DFT results

Cu substituting for Te in free-standing monolayer 2H-MoTe₂
functional: HSE06 hybrid DFT
remark: a lower bound, as the guest's own compounds aren't counted; not checked against measurements
ΔE_f, neutral charge state, Mo-rich, Cu supplied by fcc Cu: 2.20 eV
ΔE_f, neutral charge state, Te-rich, Cu supplied by fcc Cu: 2.70 eV

zinc-blende InP (space group F4̄3m, #216), Co-for-In substitution, defect charge -1, spin moment 3 μ_B, concentration 1·10²⁰ cm⁻³, neglecting scattering by free electrons and holes
functional: r2SCAN + T-matrix and Boltzmann transport
remark: this method missed its lab check on dopants that give free carriers; the defect's scattering is probably a little low; leaves out scattering by the defect's spin or reorientation
mean phonon-defect scattering rate τ⁻¹ at 0.5 THz from the force-constant perturbation V_K alone: 0.0093 ns⁻¹
mean phonon-defect scattering rate τ⁻¹ at 1 THz from the force-constant perturbation V_K alone: 0.25 ns⁻¹
mean phonon-defect scattering rate τ⁻¹ at 1.5 THz from the force-constant perturbation V_K alone: 2.9 ns⁻¹
mean phonon-defect scattering rate τ⁻¹ at 2 THz from the force-constant perturbation V_K alone: 25 ns⁻¹
mean phonon-defect scattering rate τ⁻¹ at 3 THz from the force-constant perturbation V_K alone: 32 ns⁻¹

YRuSi (space group Pnma), r2SCAN structure, axes b < a < c
functional: PBEsol + Boltzmann transport with a constant relaxation time
remark: the same calculation in r2SCAN missed its lab check on Hall coefficients for a constant mean free path; so anisotropic that a polycrystal's value can lie far from the mean
ordinary low-field Hall coefficient R_H for B ∥ a at 295 K (negative for electrons): 1.07 ×10⁻¹⁰ m³/C
ordinary Hall effect (OHE) coefficient in a weak b-axis magnetic field at 295 K (negative for electrons): 6.70 ×10⁻¹⁰ m³/C
ordinary Hall coefficient R_0 in the low-field limit (T = 295 K, H ∥ c, negative for electrons): 3.60 ×10⁻¹⁰ m³/C
ordinary Hall coefficient R_0 in the weak-field limit at 295 K, averaged over directions (negative for electron-like carriers): 3.79 ×10⁻¹⁰ m³/C

β-Si₃N₄, Ge-C pair (Ge_Si–C_N), charge 0, spin 1/2, on the N site with 3 Si at a mean 1.73 Å, about Cs symmetry, nucleus: N with 3 Si at 1.73 Å, 2.88 Å from the atom with the most spin, mean of 2 alike
functional: HSE06 hybrid DFT
p-orbital spin population in the atom's PAW sphere: 0.008 electrons

InGaZnO₄ (space group P2/m, #10), Ag-for-Ga substitution, row-ordered Ga/Zn, charge state -1, S = 1/2, approximate Cs symmetry
functional: PBEsol on HSE06 geometries
total silver spin population: 0.41 electrons
total gallium spin population: 0.00 electrons
total indium spin population: 0.00 electrons
total oxygen spin population: 0.57 electrons
total zinc spin population: 0.01 electrons

GaP (space group F-43m), Zr on Ga's site at the antiphase boundary on (110), after sliding sideways from the ideal structure, charge +1, relative to its site in the bulk
functional: PBEsol on rescaled r2SCAN geometries (VASP)
remark: not checked against measurements; the reference site may not be converged
site energy at 0.9 Å from the fault center with 3 P and 1 Ga neighbors: 0.341 eV
site energy ΔE for 4-fold P coordination, 2.9 Å from the central plane of the planar defect: -0.128 eV

Lu-doped zinc-blende Al₀.₈₃Sc₀.₁₇N (2.08% of cations replaced), zero stress, one Al₃₉Sc₈LuN₄₈ special quasirandom structure (SQS)
functional: DFT-LDA
remark: not checked against measurements
total energy relative to the wurtzite structure: 73.3 meV per formula unit

asymmetric 43.1° grain boundary (3 -15 5)/(13 -9 3) (Σ37) in CsCl-type RuAl
functional: PBEsol + Landauer transport
remark: the same calculation in r2SCAN missed its lab check on pure metals' clean boundaries
AR: 1.53 fΩ m²
mean probability of electron backscattering into the (3 1̄5 5) grain for incidence from that grain: 66.8 %
mean probability of electron backscattering into the (13 9̄ 3) grain for incidence from that grain: 67.8 %
ballistic Landauer conductance per unit area: 0.4390 ×10¹⁵ S/m²

gas-phase reaction CCl → C + Cl
functional: ωB97M(2)//PBE0-D3(BJ)
enthalpy of bond dissociation at 298 K: 396.7 kJ mol⁻¹

gas-phase ion-pair formation e⁻ + SiF3(dmp) → SiF2(dmp)⁺ + F⁻ + e⁻, dmp: 3-dimethylaminopropyl
functional: r2SCAN-D4//ωB97X-D3(BJ)
remark: not checked against measurements
thermochemical reaction threshold ΔE(0 K): 7.99 eV

Hf₂Si₂O₅N₂ in non-crystalline form, reaction Si-N + NH3 → Si-NH2 + H-N of one molecule with one Si-N bond, one representative scissile bond of 1.69 Å making angles of 120° and 151° at N, first shells: 2 O and 2 N around the attacked Si, 3 Si around the leaving N
functional: rev-vdW-DF2 on r2SCAN+rVV10 geometries
remark: barely checked against measurements; a learned potential made the glass; other bonds change too; probably about 0.2 eV too low, to judge by coupled cluster on molecules; the search is unsure in glasses with a metal; the attacked bond doesn't fully break
energy of the transition state with respect to the separated reactants (free molecule and glass): 2.08 eV

substitutional Cl on the S site in freestanding 1T-HfS₂ monolayer
functional: HSE06 hybrid DFT
preferred charge state when the Fermi level lies at the middle of the band gap: 1 e
stable charge state, max.: 1 e
lower limit of the stable charge-state range: 0.00 e

Si at the CSL interface of Ir(111) with two graphene layers, 0.83 nm² per solute atom, 13:16 coincidence of surface unit cells, 13.9° in-plane rotation, strain in graphene of -0.5% and -0.5%
functional: r2SCAN+rVV10
remark: the same calculation in r2SCAN missed its lab check; an idealized interface, with no sites tried inside the graphene
change in work of separation per solute atom (Rice-Wang model, solute left on the graphene surface, negative for embrittlement): 5.51 eV
change in the work of separation per area (solute on the graphene fracture surface): 1.07 J/m²

amorphous In-Ga-Zn oxide (In:Ga:Zn = 1:3:2), Ga atom (bonded to 4 O; 3.29 Å from the defect) at interstitial H (charge +1; as a hydroxyl; nearest metals Ga at 2.3 Å, Zn at 2.4 Å, Ga at 3.3 Å, Zn at 3.3 Å and Zn at 3.4 Å)
functional: r2SCAN meta-GGA
remark: such values missed their lab check; a learned potential made the glass
⁷¹Ga quadrupolar coupling constant C_Q: -18.4 MHz
η (EFG): 0.06

gaseous RuCp(dmpd)⁺, doublet, cation of: (cyclopentadienyl)(2,4-dimethylpentadienyl)ruthenium
functional: ωB97X-D3(BJ)
ZPE: 6.769 eV

polar orthorhombic (Pca21) Hf0.5Zr0.5O2 with Y on 6.25% of the cation sites, Ti on 3.12% of the cation sites and compensating vacancies on 1.56% of the O sites, stress-free, one quasi-random Zr15Hf14Y2TiO63 cell
functional: DFT-LDA
mean static relative permittivity at constant strain: 24.0
static dielectric constant along the long a axis at fixed strain: 20.5
static dielectric constant along b at fixed strain: 25.1
static dielectric constant parallel to the polarization axis c at constant strain: 26.4

aqueous conversion of [Hf(C4H3O6)(OH)3(H2O)]²⁻ (distorted octahedral, singlet, ligand bound by 1 alcohol O and 1 carboxyl O, protonated at alcohol O) to [Hf(C4H3O6)(OH)3]²⁻ (octahedral, singlet, ligand bound by 1 alcohol O and 2 carboxyl O, protonated at alcohol O), balanced by liquid water; ligand, in any protonation state: L-tartrate
functional: PBE0-D3(BJ)/SMD//B3LYP-D4 with no outer waters
remark: not checked against measurements
change in standard Gibbs free energy at 25 °C: -16.7 kJ mol⁻¹

diamond cubic Si, substitutional Ag, q = +1, n_def = 1 × 10²⁰ cm⁻³, no scattering by free carriers
functional: r2SCAN + T-matrix and Boltzmann transport
remark: this method missed its lab check on dopants that give free carriers; rough, as its electronic state depends on the k-points; sensitive to a small gap between the defect's levels
mean phonon-defect scattering rate τ⁻¹ at 1 THz from the force-constant perturbation V_K alone: 2.4 ns⁻¹
mean phonon-defect scattering rate τ⁻¹ at 1.5 THz from the force-constant perturbation V_K alone: 27 ns⁻¹
mean phonon-defect scattering rate τ⁻¹ at 2 THz from the force-constant perturbation V_K alone: 350 ns⁻¹
mean phonon-defect scattering rate τ⁻¹ at 3 THz from the force-constant perturbation V_K alone: 190 ns⁻¹
mean phonon-defect scattering rate τ⁻¹ at 4 THz from the force-constant perturbation V_K alone: 170 ns⁻¹
mean phonon-defect scattering rate τ⁻¹ at 6 THz from the force-constant perturbation V_K alone: 130 ns⁻¹

gaseous Rh(O2CH)3⁻, doublet, anion of: tris(formato)rhodium
functional: ωB97X-D3(BJ)
minimum center–ligand bond length r(Rh–O): 2.033 angstrom
longest centre–ligand distance r_max(Rh–O): 2.734 angstrom
minimum O-Rh-O angle: 54 deg
θ_max(O–Rh–O): 167 deg

rutile TiO₂ with 1 Ti replaced by Ge in a supercell of 8 formula units, (101)-oriented film, in-plane lattice constants fixed to those of IrO₂, space group P1̄
functional: DFT (PBEsol)
remark: not checked against measurements
calculated band-gap energy: 1.90 eV

polar orthorhombic (Pca21) Hf0.5Zr0.5O2 with Ga on 12.5% of the cation sites and compensating vacancies on 3.12% of the O sites, (111) film at 0% biaxial strain, one quasi-random Hf14Zr14Ga4O62 cell, single domain, axis 1 the long one and 3 along the polarization as counted from fluorite
functional: DFT-LDA
remark: not checked against measurements
piezoelectric tensor component e33: -1.48 C m⁻²
piezoelectric tensor component e31: -1.15 C m⁻²
piezoelectric tensor component e32: -1.77 C m⁻²
piezoelectric tensor component e15: -0.07 C m⁻²
piezoelectric tensor component e24: 0.73 C m⁻²

complexation of aqueous Hf(OH)₄(H₂O)₂ by C₃H₇NO₂ to form Hf(C₃H₆NO₂)(OH)₃(H₂O) plus 2 H₂O, ligand, in any protonation state: β-alaninate
functional: PBE0-D3(BJ)/SMD//B3LYP-D4 with 12 explicit outer waters
remark: not checked against measurements, and ωB97M-V/SMD's mean absolute error on binding constants is 1.8 log units
log K at 25 °C: 2.1

am-In₂O₃, metal with a share of the trapped electrons at an O vacancy holding one H (charge -1; with two electrons trapped on metals)
functional: HSE06 on r2SCAN geometries
remark: such values missed their lab check, which had only other elements; a learned potential made the glass; most sites may ionize in a larger cell; some sites include a lasting rearrangement of the glass; most sites are probably less stable than at charge +1
average absolute ¹¹⁵In quadrupole coupling constant C_Q over 5 sites occupied by In: 256 MHz
smallest ¹¹⁵In NMR quadrupolar coupling magnitude C_Q among 5 sites where the atom in question is indium: 168 MHz
¹¹⁵In quadrupole coupling e²qQ/h (C_Q), largest magnitude among 5 sites occupied by In: 405 MHz
1σ scatter of absolute ¹¹⁵In C_Q values over 5 sites occupied by In: 90 MHz

C-type Sc₂O₃, As-for-O substitution
functional: r2SCAN with HSE06 band edges
remark: a further charge may be stable; this method missed its lab check
most positive stable charge: 5 e
lower limit of the stable charge states: -1 e